Calculated properties

formula; space group; system; theory; remark; result
MnP2; P6/mmm; -; PET-OMat-S (machine-learned potential); not the ground state; highest zone-centre vibration of the computed cell 285.9 cm⁻¹
La3Au2; P4/mbm; -; r²SCAN; -; formation energy -0.71 eV/atom
AgHF2; P63/mmc; +2.4% biaxial strain in the (0001) plane, other dimensions held; PBEsol; -; electron effective mass 0.56 m_e
Fe5Sn; Cmmm; -; r²SCAN; -; volume 13.3 Å³/atom